We ran r2SCAN+rVV10 on an m-HfO2 (001) slab in vacuum (P21/c, 6 cation layers) ((2×1) slab cell, clean, 1 Ta-for-Hf and 1 N-for-O substitutions per 53 Å² surface unit cell, dopants in the subsurface cation layer (second from the surface)) (remark: not checked against measurements; the k-mesh can miss a band edge) and found that its ionisation energy (face near the dopants) is 7.18 eV, its ionisation energy (far face) is 7.40 eV, its electron affinity (face near the dopants) is 3.21 eV, its electron affinity (far face) is 3.44 eV and its calculated band gap (counting any surface states) is 4.0 eV.
When a Si–F defect pair (Si_C–F_i) in 4H-carborundum in P6_3mc, no. 186 (C_k site, net magnetic moment 0 μB when the charge is +3 and 1 μB when it is +2) is calculated with DD-r2SCAN (remark: one charge is never the lowest (negative U)), the transition level above valence band (+3/+2) is 1.08 eV and the transition level below conduction band (+3/+2) is 2.43 eV.
When gaseous WCl5(OSiMe3) (name: pentachloro(trimethylsiloxo)tungsten) is calculated with PBE0-D3(BJ)//ωB97X-D3(BJ) (remark: not checked against measurements), the vertical ionization energy is 10.10 eV, the vertical electron affinity is 3.38 eV, the adiabatic electron affinity is 3.64 eV and the anion vertical detachment energy is 3.86 eV.
When the etch reaction InF3(s) + 3 Hacnac(g) → In(acnac)3(g) + 3 HF(g) (acnac = 4-iminopent-2-en-2-olate) of InF3(s) in R-3c is calculated with r2SCAN+rVV10, the overall reaction energy per atom removed is 2.45 eV.
When interstitial oxygen close to the interface of m-HfO2(001) with amorphous SiO2 (2.2 Å into the monoclinic HfO2 from interface 1, bonded to 2 Hf + 1 O at charge +2, bonded to 2 Hf + 1 Si at charge -2) is calculated with r²SCAN (remark: one site in one model; not converged with the cell's size; its depth differs with its charge; the same calculation in HSE06 missed its lab check), the transition level above valence band of monoclinic HfO2 (+2/+1) is 0.40 eV.
When Ca on Y's site in cubic Y2O3 in Ia-3 (on the Y site with 6 O neighbours at a mean 2.28 Å, net spin 2 μB at charge +1 and 1 μB at charge 0) is calculated with DD-r2SCAN (remark: the same atoms are lower as another defect; the host itself traps this carrier about as well), the transition level above valence band (+1/0) is 1.11 eV and the transition level below conduction band (+1/0) is 5.70 eV.
When Cd diffusion via vacancies in orthorhombic IrSi (iridium monosilicide) in Pnma, no. 62 (Si-site species + V_Si pair, cell setting with b < a < c) is calculated with PBEsol on r2SCAN geometries (remark: the same calculation in r2SCAN missed its lab check; an upper bound), the activation energy of diffusion at a fixed vacancy concentration is 1.03 eV.
When a Ta atom (in C12H29N3Ta; bonded to 3 N, and to 2 O of the surface) of the adsorbed product of the step O-H* + Ta(NtBu)(NEt2)3 → O-Ta(NtBu)(NEt2)2* + HNEt2 on non-crystalline HfO2 carrying 6.7 OH per nm² of surface (adsorbed at an areal density of 0.84/nm²) is calculated with PBEsol ΔSCF on r2SCAN+rVV10 geometries (remark: not checked against measurements; one small patch, and a learned potential made the glass; the product may have lower forms; less sure for a transition metal in a compound), the core-level Ta 4f7/2 binding-energy shift (relative to Ta bonded to 4 N in gaseous Ta(NtBu)(NEt2)3) is -0.34 eV.
We ran r²SCAN on a Zn atom (bonded to 4 O; 3.58 Å from the defect) at interstitial H (charge +1; as a hydroxyl; nearest metals Zn at 2.4 Å, Ga at 2.5 Å, In at 2.7 Å, In at 2.7 Å and In at 3.0 Å) in amorphous In-Ga-Zn oxide (In:Ga:Zn = 5:1:6) (remark: such values missed their lab check; a learned potential made the glass; includes a lasting rearrangement of the glass) and found that its quadrupole coupling C_Q of ⁶⁷Zn is 10.6 MHz and its field-gradient asymmetry η is 0.83.
We ran optB88-vdW//rev-vdW-DF2 on the formation of SiHCl2* and Cl* from SiHCl3* on the Ni/Si-terminated NiSi(111) slab with PF3 preadsorbed at a surface density of 2.6 nm⁻² (in-plane cell area 1.16 nm²) (remark: not checked against measurements) and found that its reaction energy (each species adsorbed separately) is -1.36 eV.
When an In atom (with a share of the trapped electrons; neighbours O at 2.18, 2.29, 2.35 and 2.51 Å; nearest metal Zn at 2.63 Å; 2.6 Å from the defect) at interstitial H (charge -1; as a hydroxyl; nearest metals Zn at 2.5 Å, In at 2.5 Å, Zn at 2.5 Å, In at 2.6 Å and Zn at 2.6 Å) in InGaZnO4 (amorphous, quench rate = 3 K/ps) is calculated with r²SCAN (remark: such values missed their lab check, which had only other elements; a learned potential made the glass; it may ionize in a larger cell; metals trap two of the electrons, and in HSE06 such forms are almost never as stable as charge +1; includes a lasting rearrangement of the glass), the quadrupole coupling C_Q of ¹¹⁵In is -353 MHz and the field-gradient asymmetry η is 0.54.
We ran r2SCAN on r2SCAN+rVV10 geometries on one He atom in amorphous-phase MgAl2O4 (at one cell's bottleneck, in a ring of 4 Al and 4 O atoms, centred 1.67 Å from the nearest atom of the undisturbed glass, closest contact He to Al 2.00 Å) (remark: not checked against measurements; a learned potential made the glass; bonds of the glass change) and found that its barrier to permeation (highest point of the easiest path through the glass, relative to the free gas) is 1.73 eV and its barrier to diffusion (highest point of the easiest path through the glass, relative to the lowest site) is 1.44 eV.